DFT results

When Li3Pr2Mg5Bi6 (R3m, rhombohedral) is calculated with DFT-r2SCAN, the density is 6.17 g/cm3, the E_hull (compound itself excluded from the hull) is 108 meV atom⁻¹ and the electronic density of states at the Fermi level N(EF) is 0.12 per eV per atom.
When SiF4 (I-43m, cubic) is calculated with r2SCAN+D4, the density is 2.34 g/cm3. As measured, SiF4 (I-43m) has a density of 2.12 g/cm³ (cubic).
When Sr2CoO3F (Fmm2) is calculated with r2SCAN+U+rVV10, the density is 5.31 g/cm3 and the E_hull (compound itself excluded from the hull) is 29 meV atom⁻¹.
We ran DFT-PBE on Na3Mn2Si2O8 (P1, triclinic) and found that its density is 2.88 g/cm3, its E_hull (compound itself excluded from the hull) is 74 meV atom⁻¹, its atomisation energy per atom is 5.09 eV per atom and its electronic density of states at the Fermi level N(EF) is 0.40 per eV per atom.
We ran DFT-r2SCAN on Na2AuBi (Cmcm, orthorhombic) and found that its density is 7.01 g/cm3, its E_hull (compound itself excluded from the hull) is -34 meV atom⁻¹ and its atomisation energy per atom is 2.42 eV per atom.
When Ba2FeRuO6 (R-3m, rhombohedral) is calculated with DFT-r2SCAN, the density is 6.56 g/cm3, the E_hull (compound itself excluded from the hull) is 7 meV atom⁻¹ and the atomisation energy per atom is 5.39 eV per atom.
When YTi3(BO3)4 (R32, rhombohedral) is calculated with DFT-r2SCAN, the density is 3.77 g/cm3, the E_hull (compound itself excluded from the hull) is 43 meV atom⁻¹ and the atomisation energy per atom is 6.82 eV per atom.
When Rb2CdO2 (Pbcn, orthorhombic) is calculated with DFT-r2SCAN, the density is 4.94 g/cm3, the E_hull (compound itself excluded from the hull) is -23 meV atom⁻¹ and the atomisation energy per atom is 2.90 eV per atom.